AlVO4 in Cmcm, No. 63 by r2SCAN+D3(BJ)-ATM (remark: doubtful) -> electron effective mass 2.38 m_e
Mg2SiGeAs4 in I-4, No. 82 by LMBJ -> electron effective mass 0.56 m_e
Pb5SeTe4 in R3m, No. 160 by HISS -> electron effective mass 0.35 m_e
Cd2SnSiAs4 in I-4, No. 82 by HISS -> electron effective mass 0.07 m_e
MgGeN2 in R-3m, No. 166 by DFT-r2SCAN -> electron effective mass 0.40 m_e
BeAg2SnTe4 in I-4 by DFT-PBEsol -> electron effective mass 0.18 m_e
Na3LiH4S4 in P1 by DFT (LDA) -> electron effective mass 0.41 m_e
CdPbTeO6 in P312, No. 149 by DFT-r2SCAN -> electron effective mass 0.22 m_e
SrNiSO6 in P312, No. 149 by DFT-PBEsol -> electron effective mass 2.70 m_e
Sc2GaAlN4 in P3m1, No. 156 by TASK -> electron effective mass 0.32 m_e
ZrSn2S6 in R-3, No. 148 by HSE06+D3(BJ) -> electron effective mass 0.49 m_e
ScZnAlO4 in R3m, No. 160 by mBJ (remark: doubtful) -> electron effective mass 2.55 m_e
Rb2AuF in R-3m, No. 166 by DFT (LDA) -> electron effective mass 0.42 m_e
Ba4CaSe5 in I4/mmm, No. 139 by rVV10 (remark: doubtful) -> electron effective mass 0.42 m_e
Hf2N2Se in Immm, No. 71 by DFT-PBEsol (remark: doubtful) -> electron effective mass 0.40 m_e
CsKAuSb in P2_1/m, No. 11 by r2SCAN+D3(BJ)-ATM -> electron effective mass 0.43 m_e
wurtz-stannite Ag2CdSiS4 by MS-PBEl -> electron effective mass 0.22 m_e
GaAl2N2P in P2_1, No. 4 by DFT-r2SCAN -> electron effective mass 0.47 m_e
Sc7InN8 in P4/mmm, No. 123 by DFT-r2SCAN -> electron effective mass 0.26 m_e
SrPdO3 in C2/m by vdW-DF (remark: doubtful) -> electron effective mass 1.57 m_e
Cs2Al2P2S in C2/m, No. 12 by EV93 (remark: doubtful) -> electron effective mass 0.42 m_e
Ba2AlBiO6 in Fm-3m, No. 225 by TASK -> electron effective mass 0.21 m_e
CsRbCdBe2O4 in Cm, No. 8 by DFT-PBEsol -> electron effective mass 0.38 m_e
AgAl3As2Te2 in P-4m2 by PBEsol+D3(BJ) -> electron effective mass 0.37 m_e